Computed values

Formula, Case, Functional, Remark, Result
pristine W(110), "bis(ethylbenzene)molybdenum adsorbed on a full inhibitor layer of bis(dimethylamino)dimethylsilane (bound by SiMe2(NMe2)2 → SiC4H12N* + C2H6N*; 1.3 per nm²), less one molecule per cell,, lateral cell area 1.48 nm², under 10 Pa of gas", transition-state theory on rev-vdW-DF2//r²SCAN+rVV10, not checked against measurements; a structure isn't fully relaxed; crowded by its periodic images; with estimated vibrations, "log10 of the equilibrium fractional coverage by the intact molecule, ignoring reactions (250 °C) 0.0"
pristine Ru(0001), "bis(ethylcyclopentadienyl)ruthenium adsorbed on a full inhibitor layer of butylamine (bound by BuNH2 → C4H10N* + ½ H2; 2.5 per nm²), lateral cell area 1.57 nm², under 10 Pa of gas", transition-state theory on r²SCAN+rVV10, not checked against measurements; with estimated vibrations, "log10 of the equilibrium fractional coverage by the intact molecule, ignoring reactions (250 °C) -6.5"
"methylated amorphous SiO2 (a model of SiOCH), with 2.8 Si-CH3 and 1.4 OH per nm²", "bis(cyclopentadienyl)cobalt adsorbed on a full inhibitor layer of bis(dimethylamino)dimethylsilane (bound by SiMe2(NMe2)2 + H* → SiC4H12N* + C2H7N; 0.7 per nm²), 1.45 nm² cell, gas at 10 Pa", transition-state theory on rev-vdW-DF2//r²SCAN+rVV10, not checked against measurements; one patch of a glass that a learned potential made; the slab may have a lower form; with estimated vibrations, "log10 of the equilibrium fractional coverage by the intact molecule, ignoring reactions (250 °C) -7.5"
amorphous HfO2 with 6.7 OH/nm², "tetrakis(dimethylamido)hafnium adsorbed on a full inhibitor layer of (diethylamino)trimethylsilane (bound by SiMe3(NEt2) + H* → SiC3H9* + C4H11N; 2.5 per nm²), less one molecule per cell,, lateral cell area 1.19 nm², under 10 Pa of gas", transition-state theory on optB88-vdW//r²SCAN+rVV10, not checked against measurements; one patch of a glass that a learned potential made; with estimated vibrations, "log10 of the equilibrium fractional coverage by the intact molecule, ignoring reactions (250 °C) -3.3"
amorphous Al2O3 with 7.2 OH per nm², "WCl5 adsorbed on a full inhibitor layer of bis(dimethylamino)dimethylsilane (bound by SiMe2(NMe2)2 + H* → SiC4H12N* + C2H7N; 1.8 per nm²), 1.11 nm² cell, gas at 10 Pa", transition-state theory on HSE06-D3(BJ)//r²SCAN+rVV10, not checked against measurements; it binds more strongly between the inhibitors; one patch of a glass that a learned potential made; rates may be too high at low temperature; the slab has a lower form; with estimated vibrations, "log10 of the equilibrium fractional coverage by the intact molecule, ignoring reactions (400 °C) -7.2"
bare Cu(111), "tetraisopropoxohafnium adsorbed, 1.48 nm² cell, gas at 10 Pa", transition-state theory on optB88-vdW//r²SCAN+rVV10, not checked against measurements, "log10 of the equilibrium fractional coverage by the intact molecule, ignoring reactions (250 °C) -0.2"
bare TiN(100), "MoOF4 adsorbed on a full inhibitor layer of aniline (bound by aniline → C6H6N* + ½ H2; 4.5 per nm²), less one molecule per cell,, 1.78 nm² cell, gas at 10 Pa", transition-state theory on r²SCAN+rVV10, not checked against measurements; with estimated vibrations, "log10 of the equilibrium fractional coverage by the intact molecule, ignoring reactions (400 °C) 0.0"
bare Mo(110), "MoO2Cl2 adsorbed on a full inhibitor layer of CF3COOH (bound by CF3COOH → C2OF3* + O* + ½ H2; 3.9 per nm²), less one molecule per cell,, 1.54 nm² cell, gas at 10 Pa", transition-state theory on r²SCAN+rVV10, not checked against measurements; with estimated vibrations, "log10 of the equilibrium fractional coverage by the intact molecule, ignoring reactions (400 °C) 0.0"
non-crystalline Si3N4 with 4.3 surface NH2 and 4.3 surface NH per square nanometer, "tricarbonyl(trimethylenemethane)ruthenium adsorbed on a full inhibitor layer of methanesulfonic acid (bound by MeSO3H + NH2* → CH3SO3* + NH3; 3.4 per nm²), lateral cell area 1.16 nm², under 10 Pa of gas", transition-state theory on ωB97M-V//r²SCAN+rVV10, not checked against measurements; one patch of a glass that a learned potential made; the slab has a lower form; with estimated vibrations, "log10 of the equilibrium fractional coverage by the intact molecule, ignoring reactions (250 °C) -7.3"
dimerized Si(100)-(2×1) surface saturated with one H atom per dimer atom, "SiH3(NSi2H6) adsorbed, lateral cell area 1.18 nm², under 10 Pa of gas", transition-state theory on ωB97M-V//r²SCAN+rVV10, not checked against measurements, "log10 of the equilibrium fractional coverage by the intact molecule, ignoring reactions (250 °C) -8.1"